La4MgRu2 (space group P1) was studied in DFT (r2SCAN), where its volume equals 30 Å³ per atom. Within DFT (r2SCAN), ZrFeZn2 (space group Cmcm) is found to have a volume of 16 Å³ per atom. Am$_2$(C$_2$O$_4$)$_3$·6H$_2$O (space group P$\bar{1}$, No. 2) was studied in r2SCAN+rVV10, where its volume equals 10 Å³ per atom. Within DFT (r2SCAN), TiNbGe (titanium niobium germanide) (space group I4/mmm, No. 139) is found to have a volume of 17 Å³ per atom. Within DFT (r2SCAN), SrEuSi2N4 (space group I-4) is found to have a volume of 13 Å³ per atom. Tl$_2$SbI$_5$ (space group C2/m, No. 12) was studied in r2SCAN+rVV10, where its volume equals 43 Å³ per atom. CsLi2OsBr8 (space group P-1) was studied in r2SCAN+rVV10, where its volume equals 29 Å³ per atom. Within DFT (r2SCAN), Mo$_4$GaAlC$_2$ (molybdenum gallium aluminum carbide) (space group P$\bar{6}$m2, No. 187) is found to have a volume of 13 Å³ per atom. Cs$_4$Tl$_3$AgBr$_8$ (cesium thallium silver bromide) (space group R$\bar{3}$m, No. 166) was studied in r2SCAN+rVV10, where its volume equals 39 Å³ per atom. Rh$_4$Zn$_3$Ge (rhodium zinc germanide) (space group I4/mmm, No. 139) was studied in DFT (r2SCAN), where its volume equals 13 Å³ per atom. Ca6CuZn2 (space group Immm) was studied in DFT (r2SCAN), where its volume equals 31 Å³ per atom. Within DFT (r2SCAN), the V-Mo-Co compound V$_2$MoCo$_9$ (space group P4/mmm, No. 123) is found to have a volume of 11 Å³ per atom. Within DFT (r2SCAN), V3Fe (space group P4/mmm) is found to have a volume of 13 Å³ per atom. ordered Ga$_{0.75}$Al$_{0.25}$ (space group Cmmm, No. 65) was studied in DFT (r2SCAN), where its volume equals 17 Å³ per atom. Within DFT (r2SCAN), SrBeHf2N4 (space group Cmcm) is found to have a volume of 12 Å³ per atom. Au$_5$In$_2$Sb$_2$ (gold indium antimonide) (space group P$\bar{1}$, No. 2) was studied in DFT (r2SCAN), where its volume equals 23 Å³ per atom. K$_2$Br$_3$F$_6$ (space group C2/c, No. 15) was studied in DFT (r2SCAN), where its volume equals 23 Å³ per atom. Cs$_3$Ag$_2$PuCl$_8$ (cesium silver plutonium chloride) (space group C2/m, No. 12) was studied in r2SCAN+rVV10, where its volume equals 34 Å³ per atom. PuMo$_2$Si$_2$C (space group P4/mmm, No. 123) was studied in DFT (r2SCAN), where its volume equals 16 Å³ per atom. Within DFT (r2SCAN), the Ti-Au-Zn compound TiAu$_4$Zn (space group C2/m, No. 12) is found to have a volume of 17 Å³ per atom. La3Zn2Ga4 (space group C2/m) was studied in DFT (r2SCAN), where its volume equals 24 Å³ per atom. Within DFT (r2SCAN), the Ca-Mg-In compound CaMgIn (space group Pnma, No. 62) is found to have a volume of 28 Å³ per atom. V3W2Mo3 (space group Immm) was studied in DFT (r2SCAN), where its volume equals 15 Å³ per atom. Within DFT (r2SCAN), the Y-Mg-Co compound YMg$_2$Co (space group P$\bar{1}$, No. 2) is found to have a volume of 21 Å³ per atom. Sc$_2$MoFe$_5$B$_2$ (scandium molybdenum iron boride) (space group P4/mbm, No. 127) was studied in DFT (r2SCAN), where its volume equals 12 Å³ per atom. Within DFT (r2SCAN), Na$_3$In$_3$TcO$_8$ (sodium indium technetium oxide) (space group R$\bar{3}$m, No. 166) is found to have a volume of 13 Å³ per atom. Within DFT (r2SCAN), BaEuZr$_2$O$_6$ (barium europium zirconium oxide) (space group P4/mmm, No. 123) is found to have a volume of 15 Å³ per atom. Within DFT (r2SCAN), Na$_2$PaIrO$_6$ (sodium protactinium iridium oxide) (space group C2/m, No. 12) is found to have a volume of 13 Å³ per atom. KH$_3$Cl$_4$ (space group R$\bar{3}$c, No. 167) was studied in DFT (r2SCAN), where its volume equals 21 Å³ per atom. Within DFT (r2SCAN), Sc$_8$Si$_3$AsTe$_4$ (space group R$\bar{3}$m, No. 166) is found to have a volume of 23 Å³ per atom. Within DFT (r2SCAN), Li$_2$YSbO (space group P4/mmm, No. 123) is found to have a volume of 17 Å³ per atom. TiNbZn4 (space group Pmmm) was studied in DFT (r2SCAN), where its volume equals 15 Å³ per atom.